MgCo3Al2 (P4/mmm) / DFT (PBEsol) / elastic modulus C33 244.3 GPa / elastic modulus C44 126.8 GPa / Poisson's ratio νH in the Hill approximation 0.218 / polycrystalline P-wave velocity 7.045 km s⁻¹ / polycrystalline transverse sound velocity 4.229 km s⁻¹ / elastic-constant Debye temperature TD 610.3 K
Cu2InAlTe4 (I-42m) / DFT (r2SCAN) / elastic modulus C33 74.17 GPa / elastic modulus C44 32.59 GPa / Poisson's ratio νH in the Hill approximation 0.301 / polycrystalline P-wave velocity 3.893 km s⁻¹ / polycrystalline transverse sound velocity 2.077 km s⁻¹ / elastic-constant Debye temperature TD 225.4 K
KAsSeO6 (P312) / DFT (PBEsol) / elastic modulus C33 63.62 GPa / elastic modulus C44 17.33 GPa / Poisson's ratio νH in the Hill approximation 0.273 / polycrystalline P-wave velocity 5.483 km s⁻¹ / polycrystalline transverse sound velocity 3.064 km s⁻¹ / elastic-constant Debye temperature TD 424.3 K
CsSrSbBr6 (P312) / DFT (PBEsol) / elastic modulus C33 8.43 GPa / elastic modulus C44 4.70 GPa / Poisson's ratio νH in the Hill approximation 0.349 / polycrystalline P-wave velocity 2.007 km s⁻¹ / polycrystalline transverse sound velocity 0.965 km s⁻¹ / elastic-constant Debye temperature TD 92.19 K
V4MoPt5 (P4/mmm) / DFT (PBEsol) / elastic modulus C33 463.8 GPa / elastic modulus C44 183.1 GPa / Poisson's ratio νH in the Hill approximation 0.260 / polycrystalline P-wave velocity 5.677 km s⁻¹ / polycrystalline transverse sound velocity 3.232 km s⁻¹ / elastic-constant Debye temperature TD 443.8 K
InSnCrF6 (P3) / r²SCAN+rVV10 (remark: doubtful) / elastic modulus C33 23.66 GPa / elastic modulus C44 17.17 GPa / highest spin moment of any atom 2.865 μB / Poisson's ratio νH in the Hill approximation 0.285
CoNi2Ga3 (P4/mmm) / DFT (PBEsol) / elastic modulus C33 201.3 GPa / elastic modulus C44 105.6 GPa / Poisson's ratio νH in the Hill approximation 0.361 / polycrystalline P-wave velocity 5.340 km s⁻¹ / polycrystalline transverse sound velocity 2.490 km s⁻¹ / elastic-constant Debye temperature TD 367.4 K
Ga2TeSe4 (I4/m) / PBEsol+D3(BJ) / elastic modulus C33 94.61 GPa / elastic modulus C44 21.70 GPa / highest zone-center phonon frequency of the computed cell 282.2 cm-1 / Poisson's ratio νH in the Hill approximation 0.189 / polycrystalline P-wave velocity 3.442 km s⁻¹ / polycrystalline transverse sound velocity 2.131 km s⁻¹
Hf2ZnIn (P4/mmm) / DFT-LDA / elastic modulus C33 171.5 GPa / elastic modulus C44 81.01 GPa / Poisson's ratio νH in the Hill approximation 0.311 / polycrystalline P-wave velocity 4.000 km s⁻¹ / polycrystalline transverse sound velocity 2.094 km s⁻¹ / elastic-constant Debye temperature TD 264.4 K
La2RhNiB2N2 (P-4m2) / hybrid DFT (HSE06) / elastic modulus C33 295.3 GPa / elastic modulus C44 75.24 GPa / Poisson's ratio νH in the Hill approximation 0.291
La3FeGa3Ge2 (P-62m) / DFT (PBEsol) / elastic modulus C33 156.0 GPa / elastic modulus C44 70.82 GPa / Poisson's ratio νH in the Hill approximation 0.260 / polycrystalline P-wave velocity 4.350 km s⁻¹ / polycrystalline transverse sound velocity 2.476 km s⁻¹ / elastic-constant Debye temperature TD 296.6 K
Zr2N2O (I4/mmm) / DFT (PBEsol) / elastic modulus C33 272.9 GPa / elastic modulus C44 17.67 GPa / Poisson's ratio νH in the Hill approximation 0.386 / polycrystalline P-wave velocity 6.967 km s⁻¹ / polycrystalline transverse sound velocity 3.007 km s⁻¹ / elastic-constant Debye temperature TD 389.4 K
Ba3Sc2ZrO9 (P-3m1) / hybrid DFT (HSE06) / elastic modulus C33 221.7 GPa / elastic modulus C44 78.37 GPa / Poisson's ratio νH in the Hill approximation 0.281
RuO2 (P4_2/mnm) / DFT (r2SCAN) / elastic modulus C33 580.6 GPa / elastic modulus C44 123.0 GPa / Poisson's ratio νH in the Hill approximation 0.335
Al4N3P (P3m1) / DFT (PBEsol) / elastic modulus C33 276.7 GPa / elastic modulus C44 62.79 GPa / Poisson's ratio νH in the Hill approximation 0.294 / empirical-model Hv 10.89 GPa / polycrystalline P-wave velocity 9.065 km s⁻¹ / polycrystalline transverse sound velocity 4.896 km s⁻¹
HfSb2 (I4/mcm) / DFT (PBEsol) / elastic modulus C33 143.5 GPa / elastic modulus C44 53.44 GPa / Poisson's ratio νH in the Hill approximation 0.267 / polycrystalline P-wave velocity 4.139 km s⁻¹ / polycrystalline transverse sound velocity 2.334 km s⁻¹ / elastic-constant Debye temperature TD 271.4 K
Ti4GaGeN2 (P-6m2) / DFT (PBEsol) / elastic modulus C33 311.5 GPa / elastic modulus C44 133.4 GPa / Poisson's ratio νH in the Hill approximation 0.248 / polycrystalline P-wave velocity 7.334 km s⁻¹ / polycrystalline transverse sound velocity 4.244 km s⁻¹ / elastic-constant Debye temperature TD 603.2 K
TaRh4Al5 (P4/mmm) / DFT (PBEsol) / elastic modulus C33 274.1 GPa / elastic modulus C44 126.7 GPa / Poisson's ratio νH in the Hill approximation 0.277 / polycrystalline P-wave velocity 6.213 km s⁻¹ / polycrystalline transverse sound velocity 3.449 km s⁻¹ / elastic-constant Debye temperature TD 477.3 K
Ta2NbWC4 (R3m) / DFT (PBEsol) / elastic modulus C33 578.4 GPa / elastic modulus C44 269.9 GPa / Poisson's ratio νH in the Hill approximation 0.240 / polycrystalline P-wave velocity 6.964 km s⁻¹ / polycrystalline transverse sound velocity 4.073 km s⁻¹ / elastic-constant Debye temperature TD 608.9 K
Ba2Au4AlGe3 (P-4m2) / hybrid DFT (HSE06) / elastic modulus C33 103.5 GPa / elastic modulus C44 44.74 GPa / Poisson's ratio νH in the Hill approximation 0.284
Ti3WAl2C2 (P3m1) / DFT (PBEsol) / elastic modulus C33 306.4 GPa / elastic modulus C44 134.1 GPa / Poisson's ratio νH in the Hill approximation 0.193 / polycrystalline P-wave velocity 7.325 km s⁻¹ / polycrystalline transverse sound velocity 4.518 km s⁻¹ / elastic-constant Debye temperature TD 625.5 K
ordered W2.5Mo0.5Ni (P-4m2) / DFT (r2SCAN) / elastic modulus C33 573.6 GPa / elastic modulus C44 97.85 GPa / Poisson's ratio νH in the Hill approximation 0.301 / polycrystalline P-wave velocity 5.382 km s⁻¹ / polycrystalline transverse sound velocity 2.869 km s⁻¹ / elastic-constant Debye temperature TD 390.9 K
AuCu8 (I4/mmm) / DFT (PBEsol) / elastic modulus C33 209.1 GPa / elastic modulus C44 84.28 GPa / Poisson's ratio νH in the Hill approximation 0.352 / polycrystalline P-wave velocity 4.737 km s⁻¹ / polycrystalline transverse sound velocity 2.261 km s⁻¹ / elastic-constant Debye temperature TD 330.8 K
LaPdNiGe2 (P4/nmm) / DFT (PBEsol) / elastic modulus C33 184.2 GPa / elastic modulus C44 70.44 GPa / Poisson's ratio νH in the Hill approximation 0.322 / polycrystalline P-wave velocity 4.756 km s⁻¹ / polycrystalline transverse sound velocity 2.439 km s⁻¹ / elastic-constant Debye temperature TD 312.6 K